Within LAK on r2SCAN geometries, an O atom (bonded to 2 In and 2 Ga; 3.59 Å from the defect) at an O vacancy holding one H (charge +1; as H on metal; the missing O was bonded to 2 In, 1 Ga and 1 Zn; nearest metals In at 2.1 Å, In at 2.3 Å, Ga at 2.3 Å, Zn at 3.0 Å and Zn at 3.4 Å) in amorphous 2:1:3 indium-gallium-zinc oxide (remark: such values missed their lab check; a learned potential made the glass; the sign means little, as η is near 1) is found to have a quadrupole coupling C_Q of ¹⁷O of 1.52 MHz.